Simulation summary

formula, space group, case, method, remark, result, expt.
SiO2, Cc, "(010) surface, 4.4 Å film", LDA, -, ionization energy 8.64 eV, SiO2 (amorphous): ionisation energy = 9.4 eV
Ge5Si3, "P-43m, #215", -, r²SCAN, -, mean atomic volume 21.7 Å³/atom, -
GeSiW, "I4mm, #107", -, PBEsol, -, N(E) within ~0.2 eV of EF 0.159 states/eV per atom; Fermi-surface average of vF 4.954 10⁵ m/s; Hill-averaged shear modulus GH 169.6 GPa; Hill-averaged Young's modulus 403.6 GPa; c11 391.4 GPa; c12 140.6 GPa, -
CdO, F-43m, "Ag substituting for Cd, 1 in 16", PBEsol+D3, doubtful: it includes the strain energy of another functional's geometry, energy of substitution 2.69 eV, -
CHfN4Zr4, "R3m, #160", "P atom occupying a N lattice site (PN) (site 4 of 4), 25% P", PBEsol, -, N(E) within ~0.4 eV of EF 0.323 states/eV per atom, -
Al2As3Ga3P2, "R3m, #160", "(11-20) facet, 6.0 Å film", PBE, -, average distance from each atom to its closest neighbor 2.415 Å; slab thickness between the outermost nuclei 4.590 Å; smallest interatomic separation 2.330 Å, -
face-centered cubic Ru, -, -, PBEsol, -, lattice parameter a 3.767 Å, -
AuNiSn2, "P-3m1, #164", "(11-20) facet, 4.2 Å film", PBE, -, electron work function 4.22 eV, -